a-GaZnO (Ga:Zn = 5:1), Ga atom (bonded to 6 O; 3.61 Å from the defect) at an O vacancy with one H 4.0 Å away (charge +1; as H on metal; the missing O was bonded to 3 Ga; the metals nearest to the vacant site are Ga at 1.7 Å, Ga at 2.1 Å, Ga at 2.4 Å, Ga at 3.0 Å and Ga at 3.4 Å) | r²SCAN (remark: such values missed their lab check; a learned potential made the glass; includes a lasting rearrangement of the glass) | quadrupole coupling C_Q of ⁷¹Ga 19.1 MHz | field-gradient asymmetry η 0.40
amorphous Ga-Zn oxide (Ga:Zn = 1:1), Ga atom (bonded to 5 O; 3.48 Å from the defect) at interstitial H (charge -1; as H on metal; nearest metals Ga at 1.6 Å, Zn at 2.2 Å, Ga at 2.5 Å, Zn at 2.9 Å and Zn at 3.0 Å) | HSE06 on r²SCAN geometries (remark: such values missed their lab check; a learned potential made the glass; usually not the lowest form at this charge) | quadrupole coupling C_Q of ⁷¹Ga -25.4 MHz
am-Ga2O3, Ga atom (bonded to 4 O at 1.82 to 1.87 Å), melt-quench model no. 6, without defects | LAK on r²SCAN geometries (remark: such values missed their lab check; a learned potential made the glass) | quadrupole coupling C_Q of ⁷¹Ga 9.0 MHz
a-InGaZnO (In:Ga:Zn = 1:4:1), Ga atom (bonded to 5 O; 2.99 Å from the defect) at an O vacancy holding one H (charge -1; as H on metal; the missing O was bonded to 3 Ga and 1 Zn; nearest metals Ga at 1.5 Å, Ga at 1.8 Å, Zn at 2.2 Å, Ga at 2.4 Å and Zn at 3.4 Å) | HSE06 on r²SCAN geometries (remark: such values missed their lab check; a learned potential made the glass; it may ionize in a larger cell; metals trap two of the electrons, and in HSE06 such forms are almost never as stable as charge +1) | quadrupole coupling C_Q of ⁷¹Ga 14.3 MHz
a-InGaO (In:Ga = 1:2), Ga atom (bonded to 5 O at 1.84 to 2.05 Å), melt-quench model no. 5, without defects | LAK on r²SCAN geometries (remark: such values missed their lab check; a learned potential made the glass) | quadrupole coupling C_Q of ⁷¹Ga -15.1 MHz
a-InGaO (In:Ga = 1:5), Ga atom (bonded to 4 O; 3.48 Å from the defect) at an O vacancy holding one H (charge -1; as H on metal; the missing O was bonded to 1 In and 2 Ga; nearest metals In at 1.9 Å, Ga at 2.0 Å, Ga at 2.8 Å, Ga at 3.5 Å and Ga at 3.6 Å) | LAK on r²SCAN geometries (remark: such values missed their lab check; a learned potential made the glass; it may ionize in a larger cell; metals trap two of the electrons, and in HSE06 such forms are almost never as stable as charge +1) | quadrupole coupling C_Q of ⁷¹Ga -16.7 MHz
a-GaZnO (Ga:Zn = 2:1), Ga atom (bonded to 4 O; 3.78 Å from the defect) at an O vacancy (charge +2; the missing O was bonded to 2 Ga and 1 Zn; nearest metals Ga at 2.1 Å, Zn at 2.1 Å, Ga at 2.5 Å, Zn at 2.8 Å and Ga at 3.1 Å) | HSE06 on r²SCAN geometries (remark: such values missed their lab check; a learned potential made the glass; includes a lasting rearrangement of the glass) | quadrupole coupling C_Q of ⁷¹Ga 10.2 MHz
a-InGaZnO (In:Ga:Zn = 3:2:1), Ga atom (bonded to 4 O at 1.82 to 1.86 Å), melt-quench model no. 4, without defects | r²SCAN with semicore states (remark: such values missed their lab check; a learned potential made the glass) | quadrupole coupling C_Q of ⁷¹Ga -17.6 MHz
amorphous InGaZnO4, Ga atom (bonded to 4 O; 3.86 Å from the defect) at an O vacancy with one H 2.1 Å away (charge -1; as H on metal; the missing O was bonded to 1 Ga and 2 Zn; the metals nearest to the vacant site are Zn at 1.4 Å, Ga at 1.6 Å, Zn at 2.8 Å, Zn at 3.4 Å and Zn at 3.6 Å) | HSE06 on r²SCAN geometries (remark: such values missed their lab check; a learned potential made the glass; metals trap two of the electrons, and in HSE06 such forms are almost never as stable as charge +1) | quadrupole coupling C_Q of ⁷¹Ga -17.0 MHz
amorphous In-Ga-Zn oxide (In:Ga:Zn = 2:3:1), Ga atom (bonded to 5 O at 1.85 to 2.09 Å), defect-free, quenched sample 7 | LAK on r²SCAN geometries (remark: such values missed their lab check; a learned potential made the glass) | quadrupole coupling C_Q of ⁷¹Ga -22.2 MHz